CaOsN3 (Cmcm, No. 63) was studied in PET-OMat-S (machine-learned potential), where its average volume per atom equals 14.0 A^3/atom.